When Ti7VN8 (No. 225) is calculated with DFT-r2SCAN, the largest atom-resolved magnetic moment is 1.44 μ_B, the μ_0M_s is 0.09 T, the magnitude of the spin polarisation of the Fermi-level density of states is 17 % and the energy of the lowest non-ferromagnetic order relative to the ferromagnetic state is 72 meV per magnetic atom. When the (101) surface of SrAu2Al5 (Immm) is calculated with DFT-r2SCAN, the surface formation energy is 1.01 J m-2. We ran DFT-r2SCAN on Rb5YO4 (No. 59) and found that its mass density is 3.84 g/cm³, its decomposition energy (negative if stable) is 9 meV/atom and its atomization energy per atom is 3.73 eV per atom. When lithium at an interstitial site in alpha-Si3N4 (No. 159) is calculated with DFT-r2SCAN, the binding energy (BE) of one additional Li atom is -2.35 eV, the insertion voltage V_ins (one Li atom added) is -2.35 V, the change in cell volume induced by one extra lithium atom is 2.2 Å^3 and the net cell magnetic moment change ΔM for one added Li atom is 0.00 μ_B. We ran r²SCANh on Ba8Sr8HfTi15O48 (I4mm) and found that its theoretical Eg^SOC is 3.14 eV, its mass density is 5.78 g/cm³ and its decomposition energy (negative if stable) is 8 meV/atom. We ran DFT-r2SCAN on a (10-11)-oriented surface of GaSiO3 (No. 162) (remark: about 0.7 eV less on a face of like energy) and found that its E_vac − E_CBM (semilocal DFT) is 2.53 eV and its semilocal ionization energy is 7.11 eV. When SrCaLaBiO6 (Pc) is calculated with DFT-r2SCAN, the high-frequency dielectric constant is 4.17, the min ω_opt(Γ) is 69 1/cm and the highest zone-centre vibrational frequency including the LO shift is 617 1/cm. We ran r²SCAN+rVV10 on PbGeS2 (No. 26) and found that its magnetic moment is 0.00 μB per atom. We ran r²SCAN+D4 on the (131) surface of Pr3P2 (C2/m) and found that its WF is 3.03 eV. When a (31-1)-oriented surface of La2Ir2Si (No. 15) is calculated with DFT-r2SCAN, the surface formation energy is 1.06 J m-2. We ran a search for hops corrected in HSE06 (with a learned potential, which alone relaxed some or all structures) on Sr2NiWO6 (No. 87) and found that its HSE06 migration barrier of interstitial Cu along the lowest-energy path is 0.623 eV. When a (221)-oriented surface of Cr3Si-type Nb3Pt is calculated with DFT-PBEsol, the surface formation energy is 2.78 J m-2. When Th2OsSi2 (No. 12) is calculated with r²SCAN+rVV10, the surface energy γ of the lowest-energy face in its most stable termination is 1.28 J m-2. When Zr4GeC2 (No. 63) is calculated with DFT-r2SCAN, the magnetic moment is 0.00 μB per atom. When pyrochlore Ho2V2O7 is calculated with DFT-r2SCAN, the shear modulus G is 99 GPa and the Young's modulus (Y) is 258 GPa. When Hg16Zn8CSe24 (No. 1) (nonmagnetic calculation) is calculated with r²SCAN+rVV10, the heat of formation is -0.31 eV per atom.